Computed values

With PET-OMAD-S (machine-learned potential), we obtain for orthorhombic BeAg2I2Br2 [Fmm2, orthorhombic] a compression modulus of 17 GPa.
With DFT-PBEsol, we obtain for tetragonal Ta<sub>2</sub>NbNi [P4/mmm] a compression modulus of 206 GPa.
Calculations on tetragonal ZnGa<sub>2</sub>Te<sub>4</sub> [P-42m] with hybrid DFT (HSE06) yield a frequency of the lowest Γ-point optical mode (negative values denote imaginary frequencies) of 58.08 cm⁻¹.
Calculations on trigonal Ti<sub>2</sub>Zr<sub>3</sub>WC<sub>3</sub> [P3m1] with HSE12s+SOC yield a volume of 14.9 Å³ per atom.
Calculations on tetragonal HgZn<sub>4</sub>S<sub>5</sub> [I-4] with DFT (r2SCAN) yield an a of 8.670 Å, a unit-cell parameter c of 5.501 Å, a density of 4.999 g/cm³, an average nearest-neighbor distance of 2.357 Å, a shortest bond length from Zn to its first coordination sphere of 2.334 Å and a maximum first-shell Zn–neighbour separation r<sub>max</sub> of 2.346 Å.
With DFT (r2SCAN), we obtain for KAsF4 [C2] (-0.75% biaxial strain in the (001) plane) a static k value of 6.2.
With DFT-PBEsol, we obtain for orthorhombic Na<sub>2</sub>PdS<sub>2</sub> [Cmc2<sub>1</sub>] a transverse wave speed c<sub>T</sub> in a polycrystalline solid of 2.123 km s⁻¹ and a Θ<sub>D</sub> (elastic) of 262.2 K.
Calculations on orthorhombic Ba<sub>2</sub>Zn<sub>4</sub>Al<sub>2</sub>SiGe [Amm2] with vdW-DF3-opt2 yield an electronic density of states near the Fermi level (within about 0.4 eV) of 0.340 states/eV per atom and an E<sub>mix</sub> (ref. BaZn<sub>2</sub>AlGe and BaZn<sub>2</sub>AlSi, both I4mm) of -1.035 meV/atom.
With DFT-PBEsol, we obtain for delta-AuSn (+0.5% axial strain in the [0001] direction) a frequency of the lowest Γ-point optical mode (negative values denote imaginary frequencies) of 53.94 cm⁻¹.
With DFT-PBEsol, we obtain for triclinic ZnGa<sub>2</sub>STe<sub>2</sub>Se [P1] (biaxially strained by +1.6% in the (100) plane) (remark: without LO-TO splitting) an ω<sub>max</sub>(Γ) of 307 cm⁻¹.
Calculations on rhombohedral CdZn<sub>4</sub>S<sub>3</sub>Te<sub>2</sub> [R3m] with hybrid DFT (HSE06) yield a computed electronic band gap of 1.28 eV.
With DFT (r2SCAN), we obtain for Au2Al2Se3Te [C2] (at 2 GPa) a volume of 24.6 Å³ per atom.
Calculations on Sr6AlFeO2 [Fm-3m] with optB88-vdW+U yield a computed electronic band gap of 0.00 eV.
With DFT (LDA), we obtain for tetragonal NiZnAl [P4<sub>2</sub>/mmc] an electronic density of states near the Fermi level (within about 0.2 eV) of 0.358 states/eV per atom.
Calculations on L12 TaIr3 [Pm-3m] (at 8 GPa) with DFT (r2SCAN) yield a frequency of the lowest Γ-point optical mode (negative values denote imaginary frequencies) of 135.2 cm⁻¹.
With DFT (r2SCAN), we obtain for orthorhombic Sr<sub>2</sub>CdP<sub>2</sub> [Cmc2<sub>1</sub>] a computed smallest direct gap of 1.313 eV.